Simulation summary

1. Ag2GaVO2(AsO4)2 in Pna21, temperature: 300: Boltzmann equation in r2SCAN+rVV10 mean relative phonon linewidth at 300 K (dispersion-corrected r2SCAN) 5.2 %, relative coherence contribution to the lattice thermal conductivity at 300 K (dispersion-corrected r2SCAN) 69 %
2. WSiP3 in P-3m1, temperature: 300: Boltzmann equation in r2SCAN+rVV10 mean relative phonon linewidth at 300 K (dispersion-corrected r2SCAN) 0.2 %, off-diagonal fraction κ_OD/κ_L at 300 K (BTE, r2SCAN) 0.00 %